| Crystal | Symmetry | Case | Method | Result | measured |
|---|---|---|---|---|---|
| KRhTe2 | P-3m1 | (10-10) surface, 10.6 Å film | r2SCAN | ionization energy 4.1 eV | - |
| (1 1 0)-oriented tetragonal germanium ditelluride surface | I-42d, No. 122 | film 20.5 angstroms in thickness | HSE06 | calculated band gap 0.5 eV | GeTe2 (phase not stated): optical gap 0.82 eV (film, annealed at 100 °C, partly crystallised, Tauc plot) |
| tetragonal CuYbSb2 | P4/nmm, No. 129 | - | HISS | density of states within about 0.2 eV of the Fermi level 0.348 states/eV per atom | - |
| rhombohedral molybdenum diboride | - | iron-on-molybdenum substitution, 1/8 substitution | r2SCAN | density of states within about 0.4 eV of the Fermi level 0.334 states/eV per atom | - |